crystal	space group	system	theory	remark	ΔEf [eV]
triclinic Ta2W2Se5Te3	P1	neutral selenium vacancy (site 4 of 5), 24 atoms per supercell, pure elements as reference	PET-MAD-S 1.6 (machine-learned potential)	doubtful: it includes the strain energy of another functional's geometry	3.7
Zr3TiN4	Cmmm	neutral Ti vacancy, 32-atom cell, from the pure elements	DFT-r2SCAN	-	2.6
hexagonal Pt13Ag3	P-6m2	neutral silver vacancy (site 1 of 2), 48-site supercell, μ_Pt at the Pt-rich limit	mBEEF	doubtful: it includes the strain energy of another functional's geometry	1.4
cubic Ta7Nb9	Pm-3m	neutral tantalum vacancy (site 1 of 3), 32-site supercell, μ_Nb at the Nb-rich limit	r2SCAN+SOC	doubtful: it includes the strain energy of another functional's geometry	2.4
TaRh6Pt5	Cmmm	neutral Ta-on-Pt antisite (site 2 of 3), 36-atom cell, from the pure elements	DFT-PBEsol	-	-1.1
monoclinic TiSnPt2Se8	C2/m	neutral antisite platinum on the selenium sublattice (site 3 of 4), 24 atoms per supercell, pure elements as reference	PET-OMat-S (machine-learned potential)	doubtful: it includes the strain energy of another functional's geometry	1.2
tetragonal SrPt2ZnIn	I-4m2	neutral antisite indium on the strontium sublattice, 25 atoms per supercell, pure elements as reference	DFT-r2SCAN	-	2.1
Mo2Al	P-3m1	neutral Al-on-Mo antisite, 27-atom cell, Al-rich	r2SCAN+SOC	-	-0.3
triclinic Sn3Ge3Si8	P1	neutral native tin interstitial, 42 atoms per supercell, pure elements as reference	SG4	doubtful: it includes the strain energy of another functional's geometry	2.0
monoclinic SnGe9Si2	Cm	neutral antisite tin on the silicon sublattice (site 2 of 2), 36 atoms per supercell, pure elements as reference	DFT (LDA)	doubtful: it includes the strain energy of another functional's geometry	0.0
trigonal caesium hexachloroplumbate(IV)	P-3	neutral cesium vacancy, 27 atoms per supercell, pure elements as reference	DFT-r2SCAN	-	6.3
tetragonal Sr2Cu4GeAs3	P-4m2	neutral nitrogen interstitial, 30 atoms per supercell, pure elements as reference	DFT-HSE06	doubtful: it includes the strain energy of another functional's geometry	1.4